DFT results

When face-centered cubic Pt (+0.5% (110) biaxial strain) is calculated with HSE06, the density of states within about 0.2 eV of the Fermi level is 1.408 states/eV per atom, the mean Fermi velocity is 5.047 10⁵ m/s, the energy relative to the unstrained cell is 0.018 meV/atom and the mean in-plane stress, positive in tension is 0.525 GPa.